Calculated properties

[r2SCAN] hexagonal RbAu4Sn5 (space group P-6m2): net magnetic moment μ = 0.0 μB/atom
[r2SCAN] hexagonal TiCoGe (space group P-62m): formation energy = -0.6 eV atom⁻¹
[r2SCAN] rhombohedral RbN3 (space group R-3m): calculated E_g = 4.4 eV
[VASP (PBEsol with hybrid band edges)] annealed B-doped Si (B content 10^20.25 cm⁻³, growth temperature 900 °C, hydrogen pressure during growth 10^0 bar, annealing temperature 725 °C): log10 hole carrier concentration (cm-3) = 20.25, log10 of the compensating charge concentration in cm⁻³ = 13.75, solute supersaturation Δμ = 0.434 eV
[r2SCAN+U] BaSrFe2O6 (space group R-3m): highest magnetic moment on any atom = 3.61 μB, magnetization = 0.46 T, magnitude of the spin polarization at the Fermi level = 100 %, energetic preference for ferromagnetism over the lowest-lying alternative ordering = -24 meV per magnetic atom
[PET-MAD, on a structure that it relaxed and DFT didn't] (10-10) NiAs-type IrSb surface: O adsorption energy from a machine-learned potential (structure relaxed with the same potential) = 1.52 eV, E_ads(OH) from MLIP relaxation = 0.38 eV, difference in adsorption energies (O minus OH) from geometry optimisation with a machine-learned force field = 1.14 eV
[r2SCAN] YPt3Ge (space group P4mm): V/N = 19 A^3/atom
[HSE06] orthorhombic CsNa2BO3 (space group Pmmn): calculated direct gap E_g^dir = 5.27 eV
[HSE06] trigonal CaGaGeH (space group P3m1): calculated direct gap E_g^dir = 1.81 eV
[our DFT code (r2SCAN)] InAs grown at 500 °C with anion share 0.55, incorporating 47% GaAs and 10^19.3 zinc atoms per cm³: log10 hole carrier concentration (cm-3) = 19.30, solute supersaturation Δμ = -0.270 eV
[PBE] niccolite (NiAs), (11-20)-oriented surface, without spin polarization: surface formation energy = 0.8 J/m2
[VASP (PBEsol with hybrid band edges)] GeO2 doped to 10^19 cm⁻³ with gallium, grown at 600 °C in 10^−1 bar of hydrogen with the anion chemical potential a fraction 1 of the way from the anion-poor to the anion-rich limit, and subsequently annealed at 600 °C (remark: hydrogen from H2 or its compound with the anion, whichever gives it the lower chemical potential): electron chemical potential at 300 K = 0.559 eV, acceptor ionization energy E_A = 0.178 eV, log₁₀ of the solubility C_sol in cm⁻³ = 17.66, solute supersaturation Δμ = 0.373 eV
[r2SCAN+rVV10] monoclinic TaAs2 (space group C2/m): formation energy = -0.6 eV atom⁻¹
[r2SCAN] hexagonal Co2Ni4Ge3 (space group P63/mcm): highest magnetic moment on any atom = 1.57 μB, magnetization = 0.00 T, magnitude of the spin polarization at the Fermi level = 0.0 %, energetic preference for ferromagnetism over the lowest-lying alternative ordering = -69 meV per magnetic atom
[r2SCAN] SrLaGe (space group Pnma) (remark: the magnetic order is undecided): highest magnetic moment on any atom = 0.05 μB, magnetization = 0.04 T, magnitude of the spin polarization at the Fermi level = 16 %, energetic preference for ferromagnetism over the lowest-lying alternative ordering = 2 meV per magnetic atom
[r2SCAN+rVV10] trigonal Na2Eu2Ir (space group P-3m1): V/N = 36 A^3/atom